First-principles data

Task: estimate the revPBE+D3(BJ) result for tetragonal InGa5Al2P8 (I-4, no. 82) (remark: doubtful: it includes the strain energy of another functional's geometry).
Answer: E_mix (ref. In3AlP4 and Ga3AlP4, both I-42m) 7.018 meV/atom

Task: estimate the revPBE+D3(BJ) result for monoclinic InGa2AlP4 (C2, no. 5) (remark: doubtful: it includes the strain energy of another functional's geometry).
Answer: E_mix (ref. In3AlP4 and Ga3AlP4, both I-42m) 10.44 meV/atom